Relaxed structures from a DFT study of the reaction Cu(Me-amd)* → Cu(CH3NC(CH3)NCH2)* + H* on Al-terminated θ-CuAl2(001) precovered with 16.4 H per nm²

They can include metastable forms and reference structures, such as a clean host or a free molecule. Learned potentials proposed many of the starting structures, and made any amorphous part.

A slab (Al64Cu24H24), relaxed in rev-vdW-DF2 with the first 48 atoms held:
112
Lattice="12.0884 0 0 0 12.0884 0 0 0 25" pbc="T T F"
Al 3.979 0.957 6
Al 10.023 0.957 6
Al 0.957 2.065 6
Al 7.001 2.065 6
Al 5.088 3.979 6
Al 11.132 3.979 6
Al 2.065 5.088 6
Al 8.11 5.088 6
Al 3.979 7.001 6
Al 10.023 7.001 6
Al 0.957 8.11 6
Al 7.001 8.11 6
Al 5.088 10.023 6
Al 11.132 10.023 6
Al 2.065 11.132 6
Al 8.11 11.132 6
Cu 0 0 7.218
Cu 6.044 0 7.218
Cu 3.022 3.022 7.218
Cu 9.066 3.022 7.218
Cu 0 6.044 7.218
Cu 6.044 6.044 7.218
Cu 3.022 9.066 7.218
Cu 9.066 9.066 7.218
Al 2.065 0.957 8.435
Al 8.11 0.957 8.435
Al 5.088 2.065 8.435
Al 11.132 2.065 8.435
Al 0.957 3.979 8.435
Al 7.001 3.979 8.435
Al 3.979 5.088 8.435
Al 10.023 5.088 8.435
Al 2.065 7.001 8.435
Al 8.11 7.001 8.435
Al 5.088 8.11 8.435
Al 11.132 8.11 8.435
Al 0.957 10.023 8.435
Al 7.001 10.023 8.435
Al 3.979 11.132 8.435
Al 10.023 11.132 8.435
Cu 0 0 9.653
Cu 6.044 0 9.653
Cu 3.022 3.022 9.653
Cu 9.066 3.022 9.653
Cu 0 6.044 9.653
Cu 6.044 6.044 9.653
Cu 3.022 9.066 9.653
Cu 9.066 9.066 9.653
Al 5.101 10.041 10.674
Al 10.02 0.951 10.764
Al 7.134 1.952 10.836
Al 11.012 10.146 10.847
Al 8.152 11.153 10.777
Al 4.166 1.193 10.931
Al 0.958 2.036 10.92
Al 11.11 3.97 10.913
Al 7.899 4.882 10.949
Al 1.877 10.927 10.918
Al 4.812 4.253 10.987
Al 1.803 4.812 10.979
Al 4.213 7.205 10.986
Al 10.263 7.183 10.953
Al 1.219 7.825 10.966
Al 7.247 7.882 10.96
H 3.012 6.024 11.205
H 5.999 3.08 11.331
H 9.033 6.082 11.268
H 0.064 9.019 11.331
H 3.098 12.027 11.483
H 6.154 9.083 11.583
Cu 6.066 0.039 12.14
Cu 9.069 3.05 12.171
Cu -0.001 5.999 12.239
Cu 3.037 9.039 12.21
Cu 9.108 9.055 12.195
Cu 0.052 12.075 12.182
Cu 3.001 3.003 12.26
Cu 6.055 6.069 12.27
Al 4.045 11.083 12.949
Al 8.186 0.924 13.123
Al 11.03 1.953 13.064
Al 7.165 10.204 13.123
Al 10.014 11.185 13.141
Al 7.272 4.23 13.54
Al 10.883 7.845 13.534
Al 1.198 10.257 13.544
Al 1.791 1.225 13.57
Al 4.866 1.815 13.558
H 6.076 3.015 13.619
Al 1.201 4.215 13.583
Al 4.244 4.824 13.589
Al 10.283 4.822 13.55
H 9.065 6.046 13.57
H 3.062 6.066 13.597
Al 1.807 7.233 13.568
Al 7.873 7.274 13.597
Al 4.831 7.896 13.585
H 0.003 9.046 13.62
H 12.055 2.977 13.95
H 6.018 9.23 13.934
H 3.052 12.084 13.866
H 4.666 1.402 15.085
H 1.462 1.49 15.109
H 4.601 4.455 15.097
H 7.692 4.484 15.057
H 10.564 4.496 15.085
H 1.597 4.627 15.075
H 1.455 7.613 15.073
H 4.452 7.577 15.101
H 7.552 7.646 15.112
H 10.477 7.562 15.051
H 1.459 10.634 15.071
